DFT results

- GeSi2 (space group Imma), at 3 GPa: PET-OMat-S (machine-learned potential) (remark: without LO-TO splitting) highest zone-center phonon 508 cm⁻¹